Compound, Space group, Case, Method, Remark, Result
reaction 6 Mo2N(s) + (CH3)2NNH2(g) → 2 Mo2C(s) + 8 MoN(s) + 4 H2(g), -, -, r2SCAN+rVV10//rev-vdW-DF2, not checked against measurements, ΔE_rxn (electronic) -3.04 eV; reaction Gibbs energy at 200 °C with all gaseous species at partial pressures of 1 bar -5.06 eV; reaction Gibbs energy at 300 °C with all gaseous species at partial pressures of 1 bar -5.30 eV; reaction Gibbs energy at 400 °C with all gaseous species at partial pressures of 1 bar -5.54 eV
antiparallel bilayer of CdI2-type CaCl2 midway between AbC AcB and AbC BaC stacking, -, "stacking listed bottom to top, anions in uppercase", r2SCAN+rVV10, not checked against measurements, E − E(AbC AcB) 16.90 meV per unit cell; interlayer separation measured between the facing planes of atoms 3.094 angstrom
"initially bare monoclinic WO3(001), after replacing 0.9 O per nm² by S", -, "reaction O(surface) + H2S(g) → S(surface) + H2O(g), 1.08 nm² cell", r2SCAN+rVV10, not checked against measurements, "coverage-averaged reaction energy, 0 → this coverage 0.11 eV"
Si on Hf's site near the interface of monoclinic HfO2(001) on amorphous SiO2, -, "depth 3.9 Å into m-HfO2 measured from interface 1, 7 O neighbours", r2SCAN meta-GGA, one site in one model; the same calculation in HSE06 missed its lab check, (0/-2) charge transition level above the VBM of monoclinic HfO2 4.15 eV
Nb4N3, #139, "Ni atom occupying a N lattice site (Ni_N), most stable of the symmetry-inequivalent sites, chemical-potential limits from the pure elements or the onset of spontaneous vacancies, other compounds neglected", optB86b-vdW on r2SCAN geometries, not checked against measurements, heat of solution of bulk nickel at the Nb-rich limit 2.25 eV; heat of solution of bulk nickel at the N-rich limit 4.93 eV
N2H4* dissociating to NH2NH* + H* on Ru(0001) at 3.1 Me-amd/nm², -, "1.59 nm² cell, Me-amd: N,N'-dimethylacetamidinate", harmonic transition-state theory on RPBE//rev-vdW-DF2, -, "lg(k_rev/s⁻¹) at 300 °C, site-normalised, unit coverages 0.7"
WC, #187, "structure type WC, [2-1-10] tensile test with a constant 2 GPa equal triaxial tensile prestress, otherwise relaxed, stress and strain zeroed after prestressing", r2SCAN meta-GGA, -, volume change at 1% tensile strain 0.6 %; volume change at 2.5% tensile strain 1.4 %; volume change at 5% tensile strain 2.8 %; volume change at 7.5% tensile strain 4.2 %; volume change at 10% tensile strain 5.7 %; volume change at 12.5% tensile strain 7.0 %
interstitial hydrogen near the interface between Si3N4 and Si(111), -, "depth 5.8 Å in Si (interface 1), bonded to 2 Si in charge state +1 and to 1 Si in charge state -1", r2SCAN meta-GGA, one site in one model; shallow levels aren't counted, ground-state charge state in the p-type limit (E_F at the Si VBM) 1 e; stable charge q with the Fermi energy at the bottom of the Si conduction band -1 e
aqueous [BaF(OH)(H2O)4], -, "roughly pentagonal pyramidal, singlet", B3LYP-D4/C-PCM with no outer waters, -, highest ν_harm 3844 cm^-1
Ga2O3 with an amorphous structure, -, "O atom (bonded to 3 Ga at 1.81 to 2.25 Å), pristine, quenched model 8", r2SCAN with semicore states, such values missed their lab check; a learned potential made the glass, ¹⁷O quadrupolar coupling constant C_Q 5.61 MHz
amorphous 1:3:2 indium-gallium-zinc oxide, -, "O atom (bonded to 2 Ga and 1 Zn; 3.81 Å from the defect) (the higher in coupling of 2 such) at an O vacancy with one H 3.8 Å away (charge -1; as H on metal; the missing O was bonded to 3 Ga; the metals nearest to the vacant site are Ga at 1.4 Å, In at 2.1 Å, Zn at 2.4 Å, Ga at 3.3 Å and Ga at 3.4 Å)", LAK on r2SCAN geometries, "such values missed their lab check; a learned potential made the glass; metals trap two of the electrons, and in HSE06 such forms are almost never as stable as charge +1", ¹⁷O quadrupolar coupling constant C_Q 5.00 MHz
Q³ α-cristobalite SiO2(101) surface (4.9 SiOH nm⁻²), -, "band of the bend of OH bonded to Si (mixed with the bend of CH bonded to two C and Ru; the 2nd highest in wavenumber of 3 such; one mode per cell) at the reacting site before the step O-Ru(C5H5)(CO)2* + H2O → O-Ru(OH)(CO)2* + CpH (earlier: RuCpEt(CO)2 binds at O-H and loses Et as C2H6), supercell cross-section 1.6 nm²", r2SCAN+rVV10, such values missed their lab check in r2SCAN+rVV10, harm. freq. 1009 cm^-1; harmonic band position after H → D exchange 785 cm^-1